Relaxed structures from a DFT study of Ge on Al's site next to Ge on Al's site in Al2O3 (R-3c)

They can include metastable forms, forms that only their symmetry keeps from distorting, and reference structures, such as a clean host or a free molecule. Many lattices were held, and may come from another functional. Learned potentials proposed many of the starting structures, and made any amorphous part.

A supercell with the defect (74 Al, 2 Ge and 114 O atoms, charge -1, net moment 1 μB), relaxed in HSE06:
190
Lattice="4.7596 10.9917 -4.3321 7.1393 -9.6178 -4.3321 -11.8989 -1.374 -4.3321" pbc="T T T"
Al -0.008 -0.046 -11.081
Al -0.008 -2.765 -10.586
Al 2.396 1.336 -10.594
Al -2.406 1.38 -10.574
O -3.086 -5.369 -9.752
O 1.65 -2.863 -9.752
O -0.73 -1.266 -9.757
O -3.304 0 -9.753
O -0.726 1.263 -9.78
O 1.647 2.852 -9.783
O -0.918 4.123 -9.765
O -0.913 -4.125 -9.731
O -3.108 -2.852 -9.745
O 4.039 -1.274 -9.733
O 1.46 -0.02 -9.737
O 6.21 0.006 -9.743
O 4.033 1.262 -9.737
O -3.13 2.859 -9.713
O -3.115 5.373 -9.738
Al 0.005 -5.496 -8.899
Al -4.737 -5.426 -8.907
Al -2.38 -1.371 -8.902
Al 2.383 -1.383 -8.899
Al 7.104 -1.389 -8.905
Al -4.771 2.746 -8.895
Al 0.003 2.747 -8.923
Al 4.752 2.745 -8.905
Al -2.341 6.842 -8.902
Ge -4.83 -8.216 -8.353
Al -2.364 -4.111 -8.415
Al 2.38 -4.121 -8.421
Al 9.497 -0.054 -8.426
Al -4.758 0.006 -8.423
Al 0.009 -0.002 -8.431
Al 4.748 0.003 -8.421
Al -2.388 4.105 -8.416
Al 2.377 4.129 -8.422
Al -4.697 8.234 -8.419
O -3.751 -9.786 -7.608
O -1.645 -8.357 -7.592
O 0.731 -6.754 -7.58
O -3.931 -6.56 -7.559
O -6.213 -5.48 -7.571
O -1.433 -5.481 -7.572
O 3.292 -5.487 -7.581
O -4.021 -4.164 -7.592
O 0.735 -4.227 -7.582
O 5.473 -4.214 -7.604
O -6.394 -2.629 -7.592
O -1.642 -2.627 -7.583
O 3.108 -2.633 -7.586
O 7.855 -2.642 -7.57
O -3.828 -1.359 -7.587
O 0.923 -1.376 -7.587
O 5.674 -1.368 -7.584
O -6.396 -0.11 -7.583
O -1.645 -0.107 -7.599
O 3.107 -0.112 -7.582
O 7.857 -0.117 -7.577
O -4.031 1.489 -7.585
O 0.729 1.487 -7.603
O 5.476 1.483 -7.578
O 10.244 1.483 -7.617
O -6.215 2.742 -7.578
O -1.456 2.742 -7.594
O 3.298 2.746 -7.597
O 8.003 2.73 -7.589
O -4.036 4.011 -7.571
O 0.724 4.007 -7.598
O 5.473 4.01 -7.579
O -6.412 5.581 -7.576
O -1.647 5.59 -7.588
O 3.109 5.599 -7.573
O -3.823 6.854 -7.573
O 0.92 6.86 -7.584
O -6.407 8.102 -7.605
O -1.628 8.114 -7.566
O -6.609 -8.344 -7.525
O 10.43 -1.406 -7.536
O -3.958 9.706 -7.541
Al -2.344 -6.859 -6.727
Al 2.375 -6.861 -6.736
Al -7.175 -6.826 -6.709
Al 9.51 -2.762 -6.726
Al -4.749 -2.721 -6.739
Al 0.006 -2.74 -6.735
Al 4.755 -2.741 -6.739
Al -7.131 1.366 -6.739
Al -2.377 1.371 -6.744
Al 2.374 1.374 -6.746
Al 7.119 1.365 -6.738
Al -4.76 5.491 -6.732
Al 0.003 5.488 -6.741
Al 4.749 5.494 -6.732
Al -2.346 9.606 -6.726
Al 2.378 -9.614 -6.266
Al -4.733 -5.472 -6.251
Al 0.002 -5.48 -6.256
Al 4.759 -5.485 -6.26
Al -7.131 -1.391 -6.255
Al -2.364 -1.364 -6.251
Al 2.373 -1.366 -6.251
Al 7.143 -1.365 -6.26
Al -9.51 2.744 -6.271
Al -4.755 2.75 -6.254
Al 0 2.738 -6.263
Al 4.754 2.744 -6.259
Al -2.383 6.863 -6.255
Al 7.121 6.873 -6.257
Al 2.369 6.873 -6.248
O 6.429 -5.449 -5.475
O -3.13 0.12 -5.45
O -10.402 1.332 -5.483
O 1.669 2.656 -5.462
O 4.023 -9.737 -5.425
O 1.635 -8.132 -5.42
O 6.19 -7.812 -5.399
O -0.918 -6.869 -5.419
O 3.772 -6.835 -5.413
O -3.089 -5.596 -5.388
O 1.628 -5.594 -5.407
O -5.457 -4.013 -5.408
O -0.727 -4.007 -5.415
O 4.028 -4.002 -5.417
O -7.961 -2.824 -5.435
O 1.466 -2.762 -5.437
O -3.291 -2.736 -5.412
O 6.212 -2.711 -5.414
O -9.911 -1.531 -5.389
O -5.478 -1.486 -5.418
O -0.716 -1.485 -5.425
O 4.027 -1.481 -5.419
O -7.813 0.123 -5.414
O 1.652 0.121 -5.432
O 6.41 0.118 -5.42
O -5.667 1.383 -5.411
O -0.933 1.373 -5.438
O 3.843 1.374 -5.424
O -7.862 2.639 -5.415
O -3.112 2.643 -5.422
O 6.404 2.636 -5.413
O -5.489 4.232 -5.412
O -0.729 4.228 -5.426
O 4.03 4.217 -5.414
O -3.307 5.491 -5.418
O 1.452 5.492 -5.42
O 6.212 5.489 -5.411
O -0.745 6.741 -5.413
O 4.023 6.71 -5.403
O 1.56 8.315 -5.425
O 6.412 8.346 -5.413
O 3.679 9.349 -5.385
Al 4.653 -8.231 -4.562
Al -2.372 -4.115 -4.562
Al 2.379 -4.114 -4.573
Al -9.453 0 -4.573
Al -4.753 0 -4.578
Al 4.762 0.003 -4.572
Al -2.38 4.124 -4.576
Al 2.375 4.118 -4.583
Al 4.764 8.179 -4.553
Al -0.001 0.011 -4.507
Al 2.348 -6.85 -4.089
Al -4.75 -2.753 -4.091
Al 0.004 -2.746 -4.099
Al 4.766 -2.741 -4.093
Al -7.119 1.378 -4.094
Al -2.386 1.377 -4.107
Al 2.386 1.381 -4.111
Al -0.006 5.496 -4.093
Al 4.752 5.47 -4.091
O 0.733 1.361 -3.367
O -1.659 -2.879 -3.261
O 3.12 -2.869 -3.254
O -4.044 -1.264 -3.254
O 0.799 -1.305 -3.317
O -1.542 -0.039 -3.345
O 3.33 0.003 -3.269
O -4.035 1.271 -3.252
O -1.667 2.886 -3.275
O 3.129 2.862 -3.267
O 0.931 4.136 -3.265
O 3.08 -5.37 -3.239
O 0.911 -4.123 -3.244
O -6.207 0.003 -3.247
O 3.11 5.377 -3.247
Al -2.39 -1.387 -2.428
Al 2.414 -1.379 -2.422
Al -0.004 2.763 -2.439
Ge 0.013 -0.024 -1.665
